Formula, Method, Remark, Electron Schottky barrier [eV], Hole Schottky barrier [eV]
hexagonal C (0001) contact on NbRuSb (110), r²SCAN+rVV10 with HSE06 band edges, this method failed a lab check: a barrier's change between two metals on one substrate, 0.59, 0.40
P4/mbm Hf3Si2(111) on P63mc GaN(10-10), r²SCAN+rVV10 with HSE06 band edges, this method failed a lab check: a barrier's change between two metals on one substrate, 0.79, 2.41
Pm-3n V3Sb(111) on P-3m1 La2O2S(0001), r²SCAN+rVV10 with HSE06 band edges, this method failed a lab check: a barrier's change between two metals on one substrate, 0.80, 3.28
HfIr3 (110) contact on ZnGeAs2 (110), r²SCAN+rVV10 with HSE06 band edges, this method failed a lab check: a barrier's change between two metals on one substrate, 0.75, 0.27